Computed values

r2SCAN+rVV10 run on Ru(0001) slab with an ordered (2×2) overlayer of O adatoms in threefold hcp positions (¼ monolayer), Si atom (in HISi; bonded to H and I, and to O and Ru of the surface) of reacted SiH2I2 (split into HISi (on O and Ru), H (on Ru) and I (on Ru)), areal coverage of 0.99 per square nanometer (remark: other products may be lower) finished: bond length d(Si-H) = 1.49 angstrom, bond length d(Si-I) = 2.63 angstrom, silicon–oxygen bond distance to the surface = 1.62 angstrom, silicon–ruthenium bond distance to the surface = 2.38 angstrom, height above the topmost non-hydrogen atom of the adsorbate-free surface = 0.9 angstrom
r2SCAN+rVV10 run on hydrogen-passivated Si(100)-2×1 surface with a single H on every dimer atom, surface Si atom (bonded to H and 2 Si, and to Zn of the adsorbate; 0.1 Å above the adsorbate-free surface's top heavy atom) beside reacted ZnMe2 (split into CH3Zn (on Si) and CH3 (on Si)), areal coverage of 0.85 per square nanometer (remark: other products may be lower) finished: bond length d(Si-H) = 1.50 angstrom, Si-Si bond distance = 2.36 angstrom, distance from surface Si to the bonded Zn atom of the adsorbate = 2.33 angstrom
r2SCAN+rVV10 run on Mo(110), with half a layer of O in threefold hollows (2×1), Si atom (in H6NSi3; bonded to 2 H and N, and to Mo of the surface) of reacted trisilylamine (split into H6NSi3 (on Mo and O) and 3 × H (on Mo)), coverage 0.89 per nm² (remark: other products may be lower) finished: bond length d(Si-H) = 1.49 angstrom, bond length d(Si-N) = 1.80 angstrom, silicon–molybdenum bond distance to the surface = 2.64 angstrom, height above the topmost non-hydrogen atom of the adsorbate-free surface = 1.4 angstrom
r2SCAN+rVV10 run on clean (110)-oriented RuAl surface, Si atom (bonded to 2 H, and to 2 Ru and 2 Al of the surface) of intact adsorbed SiH3, areal coverage of 1.00 per square nanometer (remark: partly dissociated, with a bond stretched by over 18%; at best metastable, as a reacted form is lower) finished: bond length d(Si-H) = 1.49 angstrom, length of the shortest bond from silicon to surface ruthenium = 2.58 angstrom, maximum bond length r_max(Si–Ru_surf) = 2.65 angstrom, silicon–aluminum bond distance to the surface = 2.60 angstrom, height above the topmost non-hydrogen atom of the adsorbate-free surface = 1.9 angstrom
r2SCAN+rVV10 run on Ir(111) with a quarter monolayer of O adsorbed at fcc hollows in a (2×2) pattern, Si atom (bonded to 2 H and 2 I, and to O of the surface) of intact adsorbed SiH2I2, areal coverage of 0.98 per square nanometer (remark: at best metastable, as a reacted form is lower) finished: bond length d(Si-H) = 1.48 angstrom, shortest Si–I bond = 2.59 angstrom, longest Si–I bond length = 2.67 angstrom, silicon–oxygen bond distance to the surface = 1.81 angstrom, height above the topmost non-hydrogen atom of the adsorbate-free surface = 2.0 angstrom
r2SCAN+rVV10 run on am-SiO2 with a surface OH concentration of 4.1 per nm², Si atom (in SiH2; bonded to 2 H, and to 2 O of the surface) of the adsorbed product of the step O-H* + O-SiH2I* → (O)2SiH2* + HI (earlier: SiH2I2 binds at O-H and loses I as HI), areal coverage of 0.69 per square nanometer (remark: one small patch, and a learned potential made the glass; the surface is metastable, as it has a lower form; the product may have lower forms) finished: bond length d(Si-H) = 1.47 angstrom, length of the shortest bond from silicon to surface oxygen = 1.63 angstrom, maximum bond length r_max(Si–O_surf) = 1.65 angstrom, height above the topmost non-hydrogen atom of the adsorbate-free surface = 0.2 angstrom
r2SCAN+rVV10 run on pristine Rh(111), Si atom (in SiH; bonded to H, and to 3 Rh of the surface; one of 2 alike) of reacted Si2H6 (split into H2Si2 (on Rh) and 4 × H (on Rh)), areal coverage of 1.01 per square nanometer (remark: other products may be lower) finished: bond length d(Si-H) = 1.49 angstrom, length of the shortest bond from silicon to surface rhodium = 2.25 angstrom, maximum bond length r_max(Si–Rh_surf) = 2.31 angstrom, height above the topmost non-hydrogen atom of the adsorbate-free surface = 1.8 angstrom
r2SCAN+rVV10 run on clean NiSi(010) (Pnma setting, b the shortest axis), surface Si atom (bonded to H, 4 Ni and Si; 0.1 Å above the adsorbate-free surface's top heavy atom; one of 2 alike) beside reacted AlH3(NMe3) (split into C3H11AlN (on Ni and Si) and H (on Si)), areal coverage of 0.89 per square nanometer (remark: the thin slab distorts; the surface is metastable, as it has a lower form; other products may be lower) finished: bond length d(Si-H) = 1.50 angstrom, shortest Si–Ni bond = 2.26 angstrom, longest Si–Ni bond length = 2.44 angstrom, Si-Si bond distance = 2.47 angstrom
r2SCAN+rVV10 run on bare NiAl(110), Si atom (bonded to H and Cl, and to 2 Ni of the surface) of intact adsorbed SiH3Cl, coverage 1.08 per nm² (remark: partly dissociated, with a bond stretched by over 18%; at best metastable, as a reacted form is lower) finished: bond length d(Si-H) = 1.48 angstrom, bond length d(Si-Cl) = 2.10 angstrom, silicon–nickel bond distance to the surface = 2.27 angstrom, height above the topmost non-hydrogen atom of the adsorbate-free surface = 1.8 angstrom